TbHg₂ in P6/mmm by r2SCAN+D4 → density ρ 13.19 g/cc, ΔE vs. competing phases 9 meV atom⁻¹, total DOS at the Fermi energy 0.52 per eV per atom
NbRh3Al2 in P-3m1 by DFT (r2SCAN) → density ρ 8.77 g/cc, cohesive energy 5.82 eV atom⁻¹
rhombohedral antimony selenide in R3̄m by r2SCAN+rVV10 → density ρ 5.87 g/cc, ΔE vs. competing phases 17 meV atom⁻¹, cohesive energy 3.01 eV atom⁻¹ [expt.: Sb2Se3 (Pnma): cohesive energy = 2.82 eV per atom (heats of formation); Sb2Se3 (orthorhombic, Pnma): density = 5.81 g/cm³ (298 K)]
Ag₂MgGeTe₄ in I4̄ by r2SCAN+rVV10 → density ρ 5.44 g/cc, ΔE vs. competing phases 26 meV atom⁻¹, cohesive energy 3.07 eV atom⁻¹
Sn₇Ge₁₆WO₄₈ in C2 by DFT (r2SCAN) → density ρ 5.12 g/cc, ΔE vs. competing phases 97 meV atom⁻¹, cohesive energy 4.94 eV atom⁻¹
BeGa₂SiN₄ in I4̄ by DFT (r2SCAN) → density ρ 4.96 g/cc, ΔE vs. competing phases 28 meV atom⁻¹, cohesive energy 5.16 eV atom⁻¹
InAlTe₂ in I4/mcm by DFT (r2SCAN) → density ρ 5.27 g/cc, ΔE vs. competing phases 8 meV atom⁻¹, cohesive energy 3.10 eV atom⁻¹
Mg2MoO4 in P4122 by r2SCAN+U → density ρ 4.39 g/cc, ΔE vs. competing phases 30 meV atom⁻¹
Pr₃Si₆N₁₁ in P4bm by r2SCAN+rVV10 → density ρ 5.00 g/cc, ΔE vs. competing phases -36 meV atom⁻¹
Cu₂ZnGeSe₂S₂ in Pmn2₁ by DFT (r2SCAN) → density ρ 5.03 g/cc, ΔE vs. competing phases 7 meV atom⁻¹, cohesive energy 3.50 eV atom⁻¹
GdSbO₄ in C2/c by DFT (r2SCAN) → density ρ 7.43 g/cc, ΔE vs. competing phases 39 meV atom⁻¹, cohesive energy 5.52 eV atom⁻¹
DyCuW2O8 in P-1 by DFT (r2SCAN) → density ρ 7.79 g/cc, ΔE vs. competing phases 22 meV atom⁻¹